Relaxed structures from a DFT study of Re on Au's site at the 1/2⟨110⟩ 60° dislocation in Au (Fm-3m)

They can include metastable forms and reference structures, such as a clean host or a free molecule. Learned potentials proposed many of the starting structures, and made any amorphous part.

The defect in the dipole's cell (Au629Re), relaxed in PBEsol with the first 423 atoms held:
630
Lattice="43.9403 0 -0.7218 1.2405 28.2963 0.7132 0 0 8.6613" pbc="T T T"
Au 20.598 1.246 -0.286
Au 27.482 3.318 -0.309
Au 32.586 3.256 -0.284
Au 22.343 3.484 -0.265
Au 42.462 10.467 -0.264
Au 44.093 12.923 -0.321
Au 37.706 3.279 -0.156
Au 29.203 5.614 -0.243
Au 34.266 5.583 -0.192
Au 24.117 5.735 -0.234
Au 30.933 7.942 -0.177
Au 25.957 8.037 -0.189
Au 40.888 8.031 -0.162
Au 41.219 1.049 -0.068
Au 39.33 5.637 -0.109
Au 35.922 7.942 -0.146
Au 42.842 3.41 -0.025
Au 19.93 20.302 0.224
Au 3.418 10.666 0.269
Au 1.867 8.208 0.388
Au 1.799 15.387 0.369
Au 20.11 27.293 0.397
Au 0.494 5.775 0.713
Au 44.384 24.811 0.692
Au 2.457 1.239 0.805
Au 4.097 3.591 0.917
Au 23.183 1.144 1.118
Au 7.662 1.351 1.085
Au 30.035 3.273 1.136
Au 18.012 1.334 1.193
Au 12.848 1.4 1.218
Au 35.143 3.259 1.212
Au 24.919 3.391 1.15
Au 19.751 3.582 1.217
Au 31.735 5.588 1.218
Au 26.666 5.664 1.198
Au 21.545 5.822 1.233
Au 5.761 5.899 1.224
Au 43.357 8.107 1.224
Au 40.011 10.398 1.245
Au 41.647 12.837 1.196
Au 43.294 15.285 1.17
Au 38.634 0.983 1.28
Au 9.334 3.659 1.262
Au 14.542 3.7 1.284
Au 36.798 5.597 1.295
Au 16.305 5.97 1.303
Au 33.429 7.931 1.283
Au 28.44 7.978 1.257
Au 38.409 7.977 1.301
Au 23.492 8.119 1.263
Au 18.646 8.322 1.307
Au 25.274 10.454 1.323
Au 43.805 1.14 1.448
Au 40.27 3.332 1.357
Au 41.872 5.698 1.374
Au 11.007 5.981 1.366
Au 9.122 8.33 1.445
Au 13.89 8.419 1.369
Au 20.42 10.669 1.357
Au 15.572 10.831 1.417
Au 22.11 13.006 1.426
Au 10.721 10.801 1.496
Au 12.356 13.234 1.533
Au 17.24 13.196 1.471
Au 18.917 15.545 1.533
Au 4.005 22.616 1.545
Au 2.067 27.171 1.468
Au 5.866 10.718 1.619
Au 7.485 13.149 1.627
Au 9.132 15.587 1.625
Au 14.023 15.634 1.564
Au 10.79 18.008 1.618
Au 15.715 18.008 1.606
Au 7.477 20.34 1.625
Au 12.456 20.394 1.639
Au 9.081 22.722 1.625
Au 5.604 24.982 1.56
Au 7.237 27.334 1.633
Au 4.296 8.295 1.67
Au 4.246 15.476 1.737
Au 5.88 17.917 1.686
Au 2.531 20.204 1.712
Au 17.445 20.357 1.665
Au 14.144 22.739 1.703
Au 19.211 22.674 1.725
Au 10.732 25.063 1.705
Au 0.971 10.565 1.813
Au 2.598 13.026 1.765
Au 0.98 17.745 1.847
Au 20.953 24.951 1.775
Au 15.841 25.058 1.786
Au 22.688 27.201 1.808
Au 12.407 27.382 1.825
Au 17.54 27.356 1.858
Au 43.414 27.073 2.108
Au 1.488 3.501 2.22
Au 3.093 5.848 2.314
Au 5.052 1.319 2.366
Au 20.598 1.246 2.601
Au 10.262 1.38 2.627
Au 27.482 3.318 2.578
Au 32.586 3.256 2.603
Au 22.343 3.484 2.622
Au 6.723 3.623 2.591
Au 29.203 5.614 2.644
Au 42.462 10.467 2.623
Au 44.093 12.923 2.566
Au 44.024 20.101 2.555
Au 15.429 1.388 2.66
Au 37.706 3.279 2.731
Au 11.938 3.695 2.737
Au 17.148 3.66 2.698
Au 34.266 5.583 2.695
Au 24.117 5.735 2.653
Au 18.942 5.908 2.709
Au 30.933 7.942 2.711
Au 35.922 7.942 2.741
Au 25.957 8.037 2.698
Au 40.888 8.031 2.725
Au 21.054 8.219 2.725
Au 41.219 1.049 2.819
Au 39.33 5.637 2.779
Au 8.383 5.939 2.796
Au 13.651 5.997 2.784
Au 11.514 8.386 2.846
Au 16.263 8.397 2.781
Au 22.843 10.556 2.78
Au 17.998 10.77 2.828
Au 42.842 3.41 2.863
Au 13.146 10.839 2.897
Au 19.678 13.114 2.891
Au 14.798 13.238 2.943
Au 1.439 22.538 2.922
Au 3.031 24.902 2.941
Au 6.713 8.3 2.967
Au 8.297 10.752 2.992
Au 9.92 13.196 3.019
Au 11.576 15.624 3.033
Au 16.472 15.608 2.99
Au 18.173 17.963 3.049
Au 6.548 22.679 3.028
Au 4.653 27.264 2.984
Au 5.044 13.1 3.134
Au 6.69 15.538 3.118
Au 8.333 17.971 3.086
Au 13.252 18.023 3.052
Au 4.998 20.283 3.091
Au 19.93 20.302 3.111
Au 9.963 20.378 3.069
Au 14.952 20.387 3.098
Au 11.613 22.74 3.112
Au 8.168 25.039 3.072
Au 3.418 10.666 3.156
Au 3.428 17.845 3.199
Au 16.676 22.719 3.165
Au 18.393 25.019 3.232
Au 13.289 25.069 3.204
Au 9.827 27.364 3.191
Au 1.867 8.208 3.275
Au 1.799 15.387 3.256
Au 20.11 27.293 3.284
Au 14.975 27.384 3.3
Au 0.494 5.775 3.6
Au 44.384 24.811 3.579
Au 2.457 1.239 3.692
Au 4.097 3.591 3.804
Au 23.183 1.144 4.005
Au 7.662 1.351 3.972
Au 30.035 3.273 4.023
Au 24.919 3.391 4.037
Au 18.012 1.334 4.08
Au 12.848 1.4 4.105
Au 35.143 3.259 4.099
Au 19.751 3.582 4.104
Au 9.334 3.659 4.149
Au 31.735 5.588 4.105
Au 26.666 5.664 4.085
Au 21.545 5.822 4.12
Au 5.761 5.899 4.111
Au 28.44 7.978 4.144
Au 43.357 8.107 4.111
Au 40.011 10.398 4.132
Au 41.647 12.837 4.083
Au 43.294 15.285 4.057
Au 38.634 0.983 4.167
Au 40.27 3.332 4.244
Au 14.542 3.7 4.171
Au 36.798 5.597 4.182
Au 16.305 5.97 4.191
Au 33.429 7.931 4.17
Au 38.409 7.977 4.188
Au 23.492 8.119 4.15
Au 18.646 8.322 4.194
Au 25.274 10.454 4.21
Au 20.42 10.669 4.245
Au 43.805 1.14 4.335
Au 41.872 5.698 4.261
Au 11.007 5.981 4.253
Au 9.122 8.33 4.332
Au 13.89 8.419 4.257
Au 15.572 10.831 4.304
Au 22.11 13.006 4.313
Au 10.721 10.801 4.383
Au 12.356 13.234 4.42
Au 17.24 13.196 4.358
Au 18.917 15.545 4.42
Au 4.005 22.616 4.433
Au 5.604 24.982 4.447
Au 2.067 27.171 4.355
Au 5.866 10.718 4.506
Au 7.485 13.149 4.514
Au 9.132 15.587 4.512
Au 14.023 15.634 4.451
Au 10.79 18.008 4.505
Au 15.715 18.008 4.493
Au 7.477 20.34 4.512
Au 12.456 20.394 4.526
Au 9.081 22.722 4.512
Au 7.237 27.334 4.52
Au 4.296 8.295 4.557
Au 4.246 15.476 4.624
Au 5.88 17.917 4.573
Au 2.531 20.204 4.599
Au 17.445 20.357 4.552
Au 14.144 22.739 4.59
Au 19.211 22.674 4.612
Au 10.732 25.063 4.592
Au 0.971 10.565 4.7
Au 2.598 13.026 4.652
Au 0.98 17.745 4.734
Au 20.953 24.951 4.662
Au 15.841 25.058 4.673
Au 22.688 27.201 4.695
Au 12.407 27.382 4.712
Au 17.54 27.356 4.746
Au 43.414 27.073 4.996
Au 1.488 3.501 5.107
Au 3.093 5.848 5.201
Au 5.052 1.319 5.253
Au 44.024 20.101 5.442
Au 20.598 1.246 5.488
Au 10.262 1.38 5.514
Au 15.429 1.388 5.547
Au 27.482 3.318 5.465
Au 32.586 3.256 5.49
Au 22.343 3.484 5.51
Au 6.723 3.623 5.478
Au 29.203 5.614 5.531
Au 24.117 5.735 5.54
Au 42.462 10.467 5.51
Au 44.093 12.923 5.453
Au 37.706 3.279 5.618
Au 11.938 3.695 5.624
Au 17.148 3.66 5.586
Au 34.266 5.583 5.582
Au 18.942 5.908 5.596
Au 30.933 7.942 5.598
Au 35.922 7.942 5.628
Au 25.957 8.037 5.586
Au 40.888 8.031 5.612
Au 21.054 8.219 5.612
Au 41.219 1.049 5.706
Au 39.33 5.637 5.666
Au 8.383 5.94 5.683
Au 13.651 5.997 5.671
Au 11.514 8.386 5.733
Au 16.263 8.397 5.668
Au 22.843 10.556 5.667
Au 17.998 10.77 5.715
Au 42.842 3.41 5.75
Au 13.145 10.839 5.784
Au 19.678 13.114 5.778
Au 14.798 13.238 5.83
Au 1.439 22.538 5.809
Au 3.031 24.902 5.828
Au 6.713 8.3 5.855
Au 8.297 10.752 5.879
Au 9.92 13.196 5.906
Au 11.576 15.624 5.92
Au 16.472 15.608 5.877
Au 13.252 18.023 5.939
Au 18.173 17.963 5.936
Au 6.548 22.679 5.916
Au 4.653 27.264 5.871
Au 3.418 10.666 6.043
Au 5.044 13.1 6.021
Au 6.69 15.538 6.005
Au 8.333 17.971 5.973
Au 4.998 20.283 5.978
Au 19.93 20.302 5.998
Au 9.963 20.378 5.956
Au 14.952 20.387 5.985
Au 11.613 22.74 5.999
Au 8.168 25.039 5.959
Au 1.799 15.387 6.143
Au 3.428 17.845 6.086
Au 16.676 22.719 6.052
Au 18.393 25.019 6.119
Au 13.289 25.069 6.091
Au 9.827 27.364 6.078
Au 1.867 8.208 6.162
Au 20.11 27.293 6.171
Au 14.975 27.384 6.187
Au 0.494 5.775 6.487
Au 44.384 24.811 6.466
Au 2.457 1.239 6.579
Au 4.097 3.591 6.692
Au 23.183 1.144 6.893
Au 7.662 1.351 6.859
Au 30.035 3.273 6.91
Au 24.919 3.391 6.925
Au 43.294 15.285 6.944
Au 18.012 1.334 6.968
Au 12.848 1.4 6.992
Au 35.143 3.259 6.987
Au 19.751 3.582 6.991
Au 9.334 3.659 7.037
Au 31.735 5.588 6.992
Au 26.666 5.664 6.973
Au 21.545 5.822 7.007
Au 5.761 5.899 6.998
Au 28.44 7.978 7.031
Au 23.492 8.119 7.038
Au 43.357 8.107 6.999
Au 40.011 10.398 7.019
Au 41.647 12.837 6.971
Au 38.634 0.983 7.053
Au 40.27 3.332 7.131
Au 14.542 3.7 7.058
Au 36.798 5.597 7.069
Au 41.872 5.698 7.149
Au 11.007 5.981 7.14
Au 16.305 5.97 7.078
Au 33.429 7.931 7.057
Au 38.409 7.977 7.075
Au 18.646 8.322 7.081
Au 13.89 8.419 7.144
Au 25.274 10.454 7.098
Au 20.42 10.669 7.131
Au 43.805 1.14 7.223
Au 9.122 8.33 7.219
Au 15.572 10.831 7.191
Au 22.11 13.006 7.2
Au 17.24 13.196 7.245
Au 2.067 27.171 7.242
Au 10.721 10.801 7.27
Au 12.356 13.234 7.307
Au 18.917 15.545 7.307
Au 14.023 15.634 7.338
Au 4.005 22.616 7.32
Au 5.604 24.982 7.334
Au 4.296 8.295 7.444
Au 5.866 10.718 7.393
Au 7.485 13.149 7.402
Au 9.132 15.587 7.399
Au 10.79 18.008 7.392
Au 15.715 18.008 7.38
Au 7.477 20.34 7.399
Au 12.456 20.394 7.413
Au 17.445 20.357 7.439
Au 9.081 22.722 7.399
Au 7.237 27.334 7.407
Au 2.598 13.026 7.539
Au 4.246 15.476 7.511
Au 5.88 17.917 7.461
Au 2.531 20.204 7.486
Au 14.144 22.739 7.477
Au 19.211 22.674 7.499
Au 20.953 24.951 7.549
Au 10.732 25.063 7.479
Au 0.971 10.565 7.586
Au 0.98 17.745 7.621
Au 15.841 25.058 7.56
Au 22.688 27.201 7.582
Au 12.407 27.382 7.599
Au 17.54 27.356 7.633
Au 43.414 27.073 7.883
Au 1.488 3.502 7.994
Au 5.052 1.319 8.14
Au 3.093 5.848 8.088
Au 44.024 20.101 8.33
Au 10.262 1.38 8.401
Au 15.429 1.388 8.434
Au 6.723 3.623 8.365
Au 11.938 3.695 8.511
Au 17.148 3.66 8.472
Au 18.942 5.908 8.483
Au 21.054 8.219 8.499
Au 8.383 5.939 8.569
Au 13.651 5.997 8.558
Au 11.514 8.386 8.62
Au 16.263 8.397 8.555
Au 22.843 10.556 8.554
Au 17.998 10.77 8.602
Au 6.713 8.3 8.741
Au 13.146 10.839 8.671
Au 19.678 13.114 8.665
Au 14.798 13.238 8.717
Au 1.439 22.538 8.695
Au 3.031 24.902 8.715
Au 8.297 10.752 8.766
Au 9.92 13.196 8.793
Au 11.576 15.624 8.807
Au 16.472 15.608 8.764
Au 13.252 18.023 8.826
Au 18.173 17.963 8.823
Au 9.963 20.378 8.843
Au 6.548 22.679 8.802
Au 8.168 25.039 8.846
Au 4.653 27.264 8.757
Au 5.044 13.1 8.908
Au 6.69 15.538 8.892
Au 8.333 17.971 8.86
Au 4.998 20.283 8.865
Au 14.952 20.387 8.872
Au 11.613 22.74 8.886
Au 16.676 22.719 8.939
Au 3.428 17.845 8.973
Au 18.393 25.019 9.006
Au 13.289 25.069 8.977
Au 9.827 27.364 8.965
Au 14.975 27.384 9.074
Au 30.899 0.941 -0.379
Au 25.766 1.048 -0.36
Au 36.042 0.955 -0.276
Au 37.557 10.346 -0.156
Au 39.202 12.779 -0.185
Au 40.848 15.215 -0.2
Au 42.472 17.648 -0.218
Au 32.636 10.307 -0.125
Au 27.719 10.379 -0.126
Au 29.422 12.736 -0.066
Au 34.314 12.702 -0.101
Au 35.975 15.118 -0.082
Au 37.606 17.567 -0.055
Au 24.543 12.895 -0.036
Au 31.098 15.109 -0.015
Au 26.221 15.236 0.034
Au 32.758 17.513 0.017
Au 39.171 20.022 -0.025
Au 21.355 15.452 0.074
Au 27.903 17.581 0.099
Au 23.054 17.791 0.144
Au 34.356 19.946 0.056
Au 29.67 19.953 0.117
Au 32.183 22.243 0.091
Au 37.5 22.384 0.139
Au 24.854 20.129 0.201
Au 26.91 22.438 0.215
Au 33.909 24.603 0.188
Au 28.716 24.68 0.224
Au 21.757 22.605 0.271
Au 39.149 24.7 0.327
Au 23.526 24.862 0.303
Au 30.451 26.927 0.262
Au 35.598 26.935 0.294
Au 25.274 27.101 0.324
Au 40.817 27.001 0.545
Au 42.771 22.469 0.58
Au 33.464 0.938 1.093
Au 28.338 0.975 1.062
Au 30.175 10.326 1.317
Au 35.099 10.315 1.309
Au 36.759 12.731 1.308
Au 38.409 15.167 1.307
Au 40.029 17.601 1.319
Au 41.594 20.025 1.273
Au 31.868 12.701 1.364
Au 26.978 12.798 1.392
Au 33.534 15.107 1.396
Au 35.174 17.53 1.432
Au 28.654 15.142 1.456
Au 23.787 15.343 1.499
Au 30.314 17.487 1.524
Au 32.017 19.874 1.517
Au 36.755 19.994 1.49
Au 25.48 17.682 1.566
Au 20.621 17.888 1.602
Au 27.276 20.028 1.613
Au 34.858 22.337 1.563
Au 29.527 22.361 1.626
Au 31.333 24.589 1.629
Au 22.399 20.222 1.657
Au 40.108 22.42 1.692
Au 24.319 22.522 1.693
Au 36.526 24.657 1.662
Au 26.113 24.767 1.709
Au 33.018 26.914 1.701
Au 27.863 27.006 1.729
Au 38.2 26.966 1.831
Au 41.77 24.728 1.988
Au 30.898 0.938 2.508
Au 25.766 1.05 2.526
Au 36.041 0.954 2.611
Au 37.556 10.348 2.731
Au 39.202 12.777 2.702
Au 40.849 15.214 2.687
Au 42.475 17.648 2.669
Au 32.637 10.306 2.76
Au 27.719 10.375 2.761
Au 29.421 12.726 2.823
Au 34.314 12.705 2.786
Au 35.968 15.13 2.799
Au 37.594 17.573 2.827
Au 24.541 12.894 2.851
Au 31.1 15.086 2.876
Au 26.218 15.232 2.923
Au 32.749 17.491 2.925
Au 39.176 20.022 2.861
Au 21.356 15.453 2.962
Au 27.892 17.578 2.987
Au 23.058 17.792 3.032
Au 29.664 19.931 3.024
Au 34.365 19.938 2.975
Au 32.215 22.293 3.018
Au 37.485 22.379 3.021
Au 24.844 20.128 3.084
Au 26.906 22.435 3.1
Au 33.918 24.613 3.072
Au 28.723 24.681 3.109
Au 30.449 26.934 3.147
Au 21.753 22.604 3.158
Au 39.141 24.696 3.213
Au 23.525 24.863 3.191
Au 35.598 26.934 3.181
Au 25.273 27.103 3.211
Au 40.814 26.998 3.432
Au 42.774 22.469 3.466
Au 33.462 0.938 3.981
Au 28.338 0.974 3.953
Au 30.174 10.325 4.206
Au 35.099 10.313 4.197
Au 36.758 12.736 4.192
Au 38.409 15.169 4.19
Au 40.027 17.602 4.201
Au 41.594 20.024 4.164
Au 31.869 12.695 4.253
Au 26.978 12.798 4.281
Au 28.654 15.144 4.344
Au 33.533 15.11 4.294
Au 35.173 17.528 4.327
Au 23.789 15.342 4.388
Au 30.318 17.487 4.391
Au 36.752 19.992 4.381
Au 25.48 17.684 4.457
Au 20.621 17.889 4.486
Au 32.009 19.885 4.475
Au 27.273 20.029 4.499
Au 22.4 20.223 4.55
Au 34.861 22.339 4.453
Au 29.518 22.366 4.493
Au 31.334 24.591 4.521
Au 40.113 22.42 4.576
Au 24.319 22.522 4.577
Au 36.526 24.657 4.551
Au 26.114 24.767 4.594
Au 33.017 26.912 4.591
Au 27.862 27.007 4.614
Au 38.2 26.966 4.718
Au 41.772 24.728 4.874
Au 30.899 0.939 5.395
Au 25.766 1.049 5.413
Au 36.043 0.955 5.499
Au 32.637 10.305 5.648
Au 37.557 10.349 5.617
Au 27.719 10.377 5.65
Au 39.202 12.779 5.589
Au 40.848 15.215 5.574
Au 42.471 17.648 5.556
Au 29.421 12.733 5.712
Au 34.314 12.703 5.67
Au 24.543 12.896 5.739
Au 35.976 15.121 5.684
Au 37.606 17.569 5.708
Au 39.169 20.022 5.745
Au 31.098 15.101 5.765
Au 26.223 15.237 5.811
Au 21.355 15.452 5.849
Au 32.754 17.515 5.834
Au 27.907 17.587 5.873
Au 23.054 17.791 5.92
Au 29.667 19.969 5.932
Au 34.351 19.953 5.893
Au 32.168 22.249 5.942
Au 37.5 22.383 5.904
Au 24.854 20.129 5.969
Au 26.909 22.438 5.989
Au 21.757 22.605 6.045
Au 33.909 24.603 5.956
Au 28.715 24.682 5.997
Au 30.45 26.928 6.033
Au 39.149 24.698 6.1
Au 23.527 24.861 6.077
Au 35.599 26.935 6.067
Au 25.274 27.101 6.098
Au 40.817 27 6.319
Au 42.775 22.468 6.355
Au 28.34 0.972 6.839
Au 33.463 0.939 6.869
Au 41.59 20.024 7.048
Au 30.175 10.327 7.092
Au 35.099 10.315 7.083
Au 31.869 12.698 7.139
Au 36.759 12.731 7.08
Au 38.409 15.168 7.079
Au 40.029 17.601 7.091
Au 26.981 12.807 7.167
Au 33.538 15.095 7.174
Au 28.668 15.174 7.231
Au 35.207 17.5 7.205
Au 23.789 15.343 7.274
Au 30.345 17.558 7.287
Au 25.48 17.682 7.342
Re 32.006 19.85 7.325
Au 36.764 19.99 7.266
Au 34.907 22.36 7.339
Au 20.619 17.89 7.374
Au 27.264 20.029 7.389
Au 22.406 20.224 7.434
Au 29.538 22.383 7.396
Au 31.339 24.605 7.407
Au 36.533 24.666 7.439
Au 40.112 22.42 7.465
Au 24.32 22.521 7.466
Au 26.114 24.766 7.483
Au 33.025 26.916 7.478
Au 27.863 27.009 7.502
Au 38.203 26.967 7.605
Au 41.773 24.729 7.761
